an isolated Al adatom at an In-alloyed B-type step edge on Al(111) (In in alternate edge sites) was studied in transition-state theory on r²SCAN+rVV10 (remark: this method missed its lab check on barriers; the adatom is metastable, as it's lower once it enters or rearranges the surface; the added element's arrangement is assumed; the prefactor is assumed, and may be tenfold off), where its Γex per path for step descent at 25 °C equals 5.3e+09 s⁻¹, its Γex per path for step descent at 100 °C equals 1.9e+10 s⁻¹ and its Γex per path for step descent at 250 °C equals 7.8e+10 s⁻¹. H migration by the interstitial mechanism in MoP (P-6m2) (no tunneling, in the fastest direction, along [001]) was studied in r²SCAN+rVV10 + harmonic transition-state theory on rescaled r²SCAN geometries and vibrations (remark: not checked against measurements), where its log10 of the diffusion coefficient in m²/s at 100 °C equals -24.5, its log10 of the diffusion coefficient in m²/s at 400 °C equals -16.2, its log10 of the diffusion coefficient in m²/s at 800 °C equals -12.3, its activation energy for diffusion from the Arrhenius slope at 400 °C equals 1.40 eV and its log₁₀[D₀/(m² s⁻¹)] at 400 °C equals -5.7. The ligand transfer F* + GeCl4 → Cl* + GeFCl3, which hands Cl to a top Si atom (originally bonded to 3 O and 1 F) on α-cristobalite SiO2(101) with an F coverage of 4.9 nm⁻² (1.63 nm² supercell) was studied in r²SCAN+rVV10, where its ΔZPE of activation from the adsorbed state equals -0.02 eV, its ΔZPE of the transition state relative to the separated reactants equals -0.01 eV, its ΔZPE of adsorption before reaction equals 0.01 eV and its ZPE correction to the reaction energy (separated reactants → separated products) equals -0.01 eV. Ti/C co-substituted wurtzite AlN (4.17% of cation sites Ti, 4.17% of anion sites C) (zero stress, single Al46Ti2C2N46 SQS, homogeneous polarization switching via the nonpolar h-BN-like phase) was studied in DFT (LDA) (remark: not checked against measurements), where its energy barrier to polarisation reversal, ΔEb equals 170.1 meV per formula unit, its ΔE between final and initial polarization states, E_final − E_initial, with dopants kept on their original sites equals 14.8 meV per formula unit and its spontaneous polarisation along c, taken as half the switched charge equals 133.8 μC/cm2. A Zn atom (neighbours O at 1.92, 1.93 and 2.03 Å; H at 1.61 Å; nearest metal Zn at 2.64 Å; 1.61 Å from the defect) at an O vacancy holding two H (charge +1; as two H on metals; the missing O was bonded to 2 In and 2 Zn; nearest metals Zn at 1.8 Å, Zn at 2.4 Å, In at 2.5 Å, In at 2.6 Å and Zn at 2.7 Å) in amorphous In-Zn-O with In:Zn = 1:3 was studied in HSE06 on r²SCAN geometries (remark: a learned potential made the glass; the structure isn't a minimum in HSE06; the isotropic part lacks core polarization; this form is never the stable one in HSE06), where its isotropic HFCC of ⁶⁷Zn equals 25.0 MHz, its principal value of A(⁶⁷Zn) with the smallest magnitude equals 21.2 MHz, its principal value of A(⁶⁷Zn) with the second-largest magnitude equals 22.7 MHz and its largest-magnitude principal value of the ⁶⁷Zn hyperfine tensor equals 31.2 MHz. Within harmonic transition-state theory on optB88-vdW//rev-vdW-DF2, the reaction Ru(Me-amd)2(CO)* → Ru(Me-amd)2* + CO* on Al-terminated RuAl(100) (Me-amd: N,N'-dimethylacetamidinate) (remark: the same calculation in rev-vdW-DF2 missed its lab check on barriers) is found to have a log10 of the forward rate coefficient in s⁻¹ at 200 °C of -4.3, a log10 of the forward rate coefficient in s⁻¹ at 300 °C of -1.1, a log10 of the forward rate coefficient in s⁻¹ at 400 °C of 1.1 and a log10(k_rev/s⁻¹) at 300 °C, per site at unit coverages of 11.4. Within r²SCAN + spin-orbit coupling + Boltzmann transport with a constant mean free path, cubic Mo3Ni2N (P4132, no. 213) (relaxed using the r2SCAN functional) (remark: the same calculation in r2SCAN missed its lab check; may not be converged) is found to have a 295 K Hall concentration (unsigned, from the mean Hall coefficient) of 2.47 ×10²² cm⁻³ and a carrier Hall mobility normalised to a mean free path of 1 nm at 295 K of 0.612 cm2/V·s. B_Si in NiSi2(111) (Si termination, depth 3.0 Å) was studied in rev-vdW-DF2 (remark: this method missed its lab check on pure metals), where its E_form(B_Si) with respect to BH3(g) − 3/2 H2(g) and solid Si equals 0.45 eV and its segregation energy E_seg with respect to the same type of site at a depth of 4.6 Å (negative if this site is favoured) equals 0.02 eV. Within HISS, N occupying the oxygen site in underdense a-InGaZnO4 (ρ = 4.75 g cm⁻³) (mean across sites) (remark: a learned potential made the glass; not checked against measurements, and a related check on crystals missed; a single hole may be bound too weakly) is found to have an E_CBM - E(0/+1) of 1.75 eV, an E_CBM - E(−1/0) of 0.90 eV, an E(0/+1) - E_VBM of 1.72 eV and an E(−1/0) - E_VBM of 2.56 eV. Within HSE06 on r²SCAN geometries, a Zn atom (neighbours O at 1.92, 1.96 and 2.06 Å; H at 1.63 Å; nearest metal Zn at 2.91 Å; 1.63 Å from the defect) at interstitial H (charge -1; as H on metal; nearest metals Zn at 1.6 Å, Zn at 1.8 Å, Zn at 2.3 Å, Zn at 3.1 Å and In at 3.3 Å) in amorphous In-Zn oxide (In:Zn = 1:2) (remark: such values missed their lab check; a learned potential made the glass; usually not the lowest form at this charge; includes a lasting rearrangement of the glass) is found to have a QCC C_Q for Zn-67 of 24.7 MHz and an electric field gradient asymmetry parameter of 0.22. Within DFT-HSE06, Hf on Si's site in zinc-blende GeSi (F-43m) (remark: a charge may not be stable) is found to have a maximum stable charge state of 2 e and a lowest thermodynamically stable charge state of 0.00 e. Rh(cyclo[CCHCHCHCH])(CO)2 adsorbed on Si-terminated MnP-type RhSi(011) (axes b < a < c) was studied in rev-vdW-DF2, where its longest C-O bond length in the adsorbate equals 1.18 Å.